DFT results

According to r²SCAN, Y2(SO4)3 (yttrium sulphate) in C222 has a static dielectric constant of 7.

According to the Bethe-Salpeter equation (on r2SCAN's bands), PbWO4 (lead(II) tungstate) in P2/c has a lowest singlet exciton binding energy from the Bethe–Salpeter equation of 0.319 eV, a first bright exciton energy above S1 of 0.000 meV and a total oscillator strength of the first bright excitonic transition of 0.46 per nm³.